Crystal  System  Theory  Remark  Result
H:Si(110) surface  neutral Sb atom on Si's site, simulation cell of area 1.25 nm²  HSE06-D3(BJ)//r2SCAN+rVV10  r2SCAN+rVV10 missed its lab check; its electronic state is in doubt  segregation energy from the sixth atomic layer to the top atomic layer (negative if favourable) 0.57 eV; segregation energy from the sixth atomic layer to the second atomic layer (negative if favourable) 0.12 eV; segregation energy from the sixth atomic layer to the third atomic layer (negative if favourable) 0.03 eV; segregation energy from the sixth atomic layer to the fourth atomic layer (negative if favourable) 0.00 eV; segregation energy from the sixth atomic layer to the top atomic layer, with that site's H gone to the gas as ½ H2 (negative if favourable) -1.09 eV
unpassivated clean AlN(10-10) surface  neutral C atom on N's site, surface supercell of 1.23 nm²  RPBE//r2SCAN+rVV10  r2SCAN+rVV10 missed its lab check  segregation energy from the sixth atomic layer to the top atomic layer (negative if favourable) -0.65 eV; segregation energy from the sixth atomic layer to the second atomic layer (negative if favourable) -0.49 eV; segregation energy from the sixth atomic layer to the third atomic layer (negative if favourable) -0.15 eV; segregation energy from the sixth atomic layer to the fourth atomic layer (negative if favourable) -0.10 eV
H-covered Si(110)  neutral Te atom on Si's site, 1.25 nm² cell  HSE06-D3(BJ)//r2SCAN+rVV10  r2SCAN+rVV10 missed its lab check  segregation energy from the sixth atomic layer to the top atomic layer (negative if favourable) 0.92 eV; segregation energy from the sixth atomic layer to the third atomic layer (negative if favourable) 0.08 eV; segregation energy from the sixth atomic layer to the fourth atomic layer (negative if favourable) -0.01 eV
unpassivated clean GaAs(110) surface  neutral Zn atom on Ga's site, surface supercell of 1.35 nm²  HSE06-D3(BJ)//r2SCAN+rVV10  r2SCAN+rVV10 missed its lab check; its electronic state is in doubt  segregation energy from the sixth atomic layer to the top atomic layer (negative if favourable) -0.30 eV; segregation energy from the sixth atomic layer to the second atomic layer (negative if favourable) 0.01 eV; segregation energy from the sixth atomic layer to the third atomic layer (negative if favourable) -0.03 eV; segregation energy from the sixth atomic layer to the fourth atomic layer (negative if favourable) -0.02 eV